| Crystal | Symmetry | Functional | Computed band gap [eV] |
|---|---|---|---|
| Ga2CO | P-4m2 | rSCAN | 1.2 |
| HfPdSi | P-6m2 | GGA-PBEsol | 0.0 |